Compound  Space group  Case  Theory  Remark  Result
FeF4  I41md  (011) surface  r²SCAN  may be polar  specific surface energy 0.29 J/m²
YScO2  R-3m  -  r²SCAN  -  compression modulus 123 GPa